AuInCr4S8 (F-43m), antiferromagnetic order between adjacent (001) planes by GGA-PBEsol => highest spin magnetic moment among all atomic sites 2.461 Bohr magnetons, total energy with respect to the ferromagnetically initialized calculation 29.10 meV per Cr atom
CSi3 (R-3m) by GGA-PBE => volumetric mass density 2.689 g/cc, nearest-neighbor distance averaged over all atoms 2.030 Å, lattice constant a 3.409 Å, c lattice constant 35.45 Å, average distance from the C site to its 4 nearest neighbors 2.013 Å